{"formula": "monoclinic (P21/c) ZrO2 where Gd and Ti occupy 6.25% and 3.12% of the cation sites and compensating vacancies occupy 1.56% of the O sites", "case": "zero external stress, random alloy modelled by one Zr29Gd2TiO63 SQS", "xc": "DFT (PBEsol)", "remark": "not checked against measurements", "tr(ε∞)/3": 5.26}
{"formula": "monoclinic (P21/c) Hf0.5Zr0.5O2 where La and Ge occupy 6.25% and 3.12% of the cation sites and compensating vacancies occupy 1.56% of the O sites", "case": "zero external stress, random alloy modelled by one Zr15Hf14La2GeO63 SQS", "xc": "r2SCAN meta-GGA", "remark": "not checked against measurements", "tr(ε∞)/3": 4.67}
{"formula": "polar orthorhombic (Pca21) ZrO2 with Gd on 12.5% of the cation sites and compensating vacancies on 3.12% of the O sites", "case": "stress-free, one quasi-random Zr28Gd4O62 cell", "xc": "r2SCAN meta-GGA", "remark": "not checked against measurements; a more distorted form of the stress-free polar phase is lower", "tr(ε∞)/3": 4.86}
{"formula": "Ti-doped monoclinic HfO2 (P21/c) with 6.25% of cation sites substituted", "case": "zero external stress, random alloy modelled by one Hf30Ti2O64 SQS", "xc": "DFT (PBEsol)", "remark": "not checked against measurements", "tr(ε∞)/3": 5.09}
{"formula": "polar orthorhombic (Pca21) ZrO2 with La on 3.12% of the cation sites and Nb on 3.12% of the cation sites", "case": "zero external stress, random alloy modelled by one Zr30LaNbO64 SQS", "xc": "r2SCAN meta-GGA", "remark": "not checked against measurements", "tr(ε∞)/3": 5.07}
{"formula": "t-Hf0.5Zr0.5O2:Gd (P42/nmc) with 12.5% Gd on the cation sublattice and 3.12% charge-compensating V_O on the O sublattice", "case": "zero external stress, random alloy modelled by one Hf14Zr14Gd4O62 SQS", "xc": "DFT (PBEsol)", "remark": "not checked against measurements; the tetragonal cell is distorted, and is tetragonal only on average; nearer to cubic than to tetragonal", "tr(ε∞)/3": 5.25}
{"formula": "monoclinic (P21/c) Hf0.5Zr0.5O2 where Gd and Ti occupy 12.5% and 6.25% of the cation sites and compensating vacancies occupy 3.12% of the O sites", "case": "zero external stress, random alloy modelled by one Hf13Zr13Gd4Ti2O62 SQS", "xc": "r2SCAN meta-GGA", "remark": "not checked against measurements", "tr(ε∞)/3": 4.66}
{"formula": "polar orthorhombic (Pca21) HfO2 with In on 3.12% of the cation sites and Ta on 3.12% of the cation sites", "case": "zero external stress, random alloy modelled by one Hf30InTaO64 SQS", "xc": "HSE06 hybrid DFT", "remark": "not checked against measurements", "tr(ε∞)/3": 4.44}
{"formula": "tetragonal (P42/nmc) HfO2 with Ca on 6.25% of the cation sites and Mo on 6.25% of the cation sites", "case": "stress-free, one quasi-random Hf28Ca2Mo2O64 cell", "xc": "r²SCAN+rVV10", "remark": "not checked against measurements; the tetragonal cell is distorted, and is tetragonal only on average; the cell is held, and may deform if free", "tr(ε∞)/3": 4.83}
{"formula": "polar orthorhombic (Pca21) ZrO2 with Sc on 6.25% of the cation sites and Ta on 6.25% of the cation sites", "case": "zero external stress, random alloy modelled by one Zr28Sc2Ta2O64 SQS", "xc": "r²SCAN+rVV10", "remark": "not checked against measurements", "tr(ε∞)/3": 5.08}
{"formula": "Gd,Ce-codoped polar orthorhombic (Pca2_1) ZrO2 with Gd on 6.25% and Ce on 3.12% of the cation sites and compensating vacancies on 1.56% of the O sites", "case": "zero external stress, random alloy modelled by one Zr29Gd2CeO63 SQS", "xc": "r²SCAN+rVV10", "remark": "not checked against measurements", "tr(ε∞)/3": 5.05}
{"formula": "La,Gd-codoped polar orthorhombic (Pca2_1) HfO2 with La on 3.12% and Gd on 3.12% of the cation sites and compensating vacancies on 1.56% of the O sites", "case": "zero external stress, random alloy modelled by one Hf30LaGdO63 SQS", "xc": "HSE06 hybrid DFT", "remark": "not checked against measurements", "tr(ε∞)/3": 4.39}